1. InGaZnO4 with an amorphous structure, O atom (bonded to 2 In and 1 Ga; to 2 In, 1 Ga and 1 Zn without the defect; 3.93 Å from the defect) at interstitial H (charge -1; as a hydroxyl; nearest metals Ga at 2.3 Å, In at 2.4 Å, Ga at 2.4 Å, Ga at 2.6 Å and In at 3.0 Å): r²SCAN (remark: not checked against measurements; a learned potential made the glass; metals trap two of the electrons, and in HSE06 such forms are almost never as stable as charge +1; includes a lasting rearrangement of the glass; without the cell's charged background, about 0.2 eV higher per unit of positive charge; with the core hole its sign may differ) initial-state O 1s binding-energy shift (relative to its element's mean in the defect-free film) 0.39 eV, initial-state O 1s binding-energy shift (relative to the same atom without the defect) -0.20 eV
2. α-quartz SiO2 (P3221), vacancy of Si next to interstitial Li, charge -2, spin 1/2, about C1 symmetry, nucleus: Si with 4 O at 1.60 to 1.64 Å, 1.6 Å from the atom with the most spin: DD-PBE0 on HSE06 geometries (remark: HSE06, which gave the structure, may spread the hole too far) net spin on the atom (in its Voronoi cell) 0.002 electrons
3. ruthenium (Fm-3m, #225), tantalum replacing ruthenium at the intrinsic stacking fault on the (111) plane, referenced to the corresponding site in the bulk crystal: PBEsol on rescaled r2SCAN geometries (VASP) (remark: not checked against measurements) site energy (1.1 Å from the fault's middle, in hexagonal stacking) 0.218 eV, site energy (3.2 Å from the fault's middle, in cubic stacking) 0.045 eV, site energy (5.4 Å from the fault's middle, in cubic stacking) -0.047 eV
4. OH-covered monoclinic HfO2(-111) (2.3 terminal OH nm⁻², 2.3 bridging OH nm⁻², 2.3 H2O nm⁻²), band of the torsion of OH2 bonded to Hf (3 modes per cell), lateral cell size 1.3 nm²: rev-vdW-DF2 (remark: such values missed their lab check in r2SCAN+rVV10) harmonic wavenumber (intensity-weighted mean) 518 cm-1